Formula, Symmetry, System, Functional, Remark, Result
cubic Fe, Fm-3m, "(111) facet, d_slab = 7.9 Å", HSE06, doubtful, largest spin moment on one atom 3.069 μB
tetragonal La2O2Sb, I4/mmm, "(101) facet, d_slab = 7.7 Å", r2SCAN+SOC, doubtful: it includes the strain energy of another functional's geometry, surface energy 0.77 J/m²
InGa2Al3Sb6, Cm, "Si substituting for Ga (site 2 of 2), 1 in 6", HSE06, -, calculated widest gap near the Fermi level 0.809 eV; calculated gap between filled and empty levels 0.000 eV
tetragonal Cd2Hg, I4/mmm, "(001) facet, d_slab = 13.0 Å", r2SCAN, doubtful, density of states within about 0.2 eV of the Fermi level 0.446 states/eV per atom
cubic IrMn3, Pm-3m, "(111) facet, d_slab = 8.2 Å", PBEsol, "doubtful: the cells may be in different spin or electronic states, so their differences needn't come from the stated change", largest spin moment on one atom 0.870 μB
monoclinic GaMgY3Zn, Cm, -, PBEsol, -, transverse speed of sound in a polycrystal 2.548 km/s; elastic Debye temperature 296.4 K
tetragonal Nb2SbTi, P42/mmc, "neutral vacancy on the niobium sublattice, 32-site supercell, all Δμ = 0 relative to the elemental phases", r2SCAN, -, defect formation energy 1.74 eV
monoclinic Co2FeNi2Pt5, P2/m, "(110) facet, d_slab = 4.6 Å", HSE06, -, calculated band gap 0.00 eV
orthorhombic AgBrCl5Cs2Cu, Fmm2, -, r2SCAN, -, mean distance from Cl to its nearest neighbour 2.302 Å
trigonal ClSbTe, P3m1, "isolated sheet, 2-layer stack", TASK, doubtful, ionization potential 6.96 eV
monoclinic Hf2NbO8Sc, C2, "substitutional nitrogen impurity at the oxygen site (4-fold site), sublattice concentration 1/16", r2SCAN+rVV10, -, net spin moment of the cell 1 μB; largest spin moment on one atom 0.546 μB
hexagonal PdSe2Zr6, P-62m, "(10-10) facet, d_slab = 12.9 Å", HSE06, -, calculated band gap 0.00 eV
ScAgSe2, P-3m1, -, LDA, -, volume 20.4 Å³ per atom
monoclinic K2Li2O4Pb, C2/m, "neutral vacancy on the lithium sublattice, 27-site supercell, all Δμ = 0 relative to the elemental phases", MACE-MPA-0 (machine-learned potential), -, defect formation energy 2.97 eV
HfFeGe, P4/nmm, -, r2SCAN, -, density of states within about 0.2 eV of the Fermi level 0.474 states/eV per atom
Y5Ir4Ni, P4/mmm, -, SevenNet-0 (machine-learned potential), -, volume 20.2 Å³ per atom